Simulation summary

Q: What does r2SCAN give for Al2MoPt (P4/mmm, no. 123)?
A: The resistivity–mean free path product in the basal plane is 11.19 10⁻¹⁶ Ω m² and the ρλ figure of merit for c-axis transport is 23.43 10⁻¹⁶ Ω m².

Q: What does r2SCAN give for In2Ir (P4/mmm, no. 123)?
A: The resistivity–mean free path product in the basal plane is 17.40 10⁻¹⁶ Ω m² and the ρλ figure of merit for c-axis transport is 15.30 10⁻¹⁶ Ω m².

Q: What does r2SCAN give for Ag3Cu (I4/mmm) (on the lattice of Pd3Cu)?
A: The resistivity–mean free path product in the basal plane is 7.941 10⁻¹⁶ Ω m² and the ρλ figure of merit for c-axis transport is 7.631 10⁻¹⁶ Ω m².

Q: What does PBEsol give for SrCa2LaIr (P4/mmm)?
A: The resistivity–mean free path product in the basal plane is 23.52 10⁻¹⁶ Ω m², the ρλ figure of merit for c-axis transport is 21.72 10⁻¹⁶ Ω m², the Poisson's ratio (Hill) is 0.276, the polycrystalline longitudinal sound velocity is 3.673 km s⁻¹, the isotropic aggregate VS is 2.043 km s⁻¹ and the Debye temperature ΘD from the average sound velocity is 206.0 K.